First-principles data

- In for Si in plane 3 (site 4, with 1 Ti and 4 Si as neighbours) at a contact of amorphous Ti0.50Si0.50 on Si, sample 9: r²SCAN (VASP, relaxed, force limit: 0.02, k points: 4, spin orbit: False) segregation energy from the bulk -1.54 eV, shift of the electron barrier 0.304 eV, volume added by the dopant 10.4 Å³